Computed values

r2SCAN gives a neutral C vacancy (site 2 of 2) in Ti4C3O in Cmmm (32-atom cell) an average nearest-neighbor outward relaxation at the defect site of 0.094 Å and a largest atomic shift in the host crystal of 0.113 Å.
MACE-MPA-0 (machine-learned potential) predicts that Ca2Ir2GaGe in P4mm has a volume per atom of 21.1 Å³/atom.